Calculated properties

With DFT-r2SCAN, we obtain for Sn2Ni (I4/mcm, No. 140) a product of resistivity and electron mean free path along the c direction of 12.46 10⁻¹⁶ Ω m².